With r²SCAN, we obtain for the (210) face of HfCuSi [Pnma, #62] a F adsorption energy (r2SCAN) of -2.132 eV.
Calculations on the (10-11) surface of AlB2-type TaB2 [P6/mmm] with r²SCAN yield a F adsorption energy (r2SCAN) of -1.168 eV.
With r²SCAN, we obtain for the (110) surface of Os2NbGa [Fm-3m] a F adsorption energy (r2SCAN) of -1.409 eV.
Calculations on the (10-14) face of YHfN2 [R-3m, #166] with r²SCAN yield a F adsorption energy (r2SCAN) of -2.616 eV.
With r²SCAN, we obtain for the (10-1) face of Zr2CoCuGe2 [P21/m, #11] (slab: large) a F adsorption energy (r2SCAN) of -2.576 eV.
Calculations on the (10-10) surface of Ti5CuSb3 [P63/mcm] with r²SCAN yield a F adsorption energy (r2SCAN) of -2.522 eV.
With r²SCAN, we obtain for the (110) face of Heusler Co2FeGe (slab: large) a F adsorption energy (r2SCAN) of -0.825 eV.
Calculations on the (130) face of Hf2ZrIrN [Cmcm, #63] with r²SCAN yield a F adsorption energy (r2SCAN) of -2.913 eV.
Calculations on the (102) face of MnCuAl2 [P4/mmm, #123] with r²SCAN yield a F adsorption energy (r2SCAN) of -1.45 eV.
Calculations on the (001) face of Hf11N12 [P-1, #2] with r²SCAN yield a F adsorption energy (r2SCAN) of -2.371 eV.
Calculations on the (013) face of HfZr2C2 [Fddd, #70] (slab: large) with r²SCAN yield a F adsorption energy (r2SCAN) of -2.769 eV.
With r²SCAN, we obtain for the (112) face of HfTiAs [I4/mmm, #139] (slab: large) a F adsorption energy (r2SCAN) of -3.068 eV.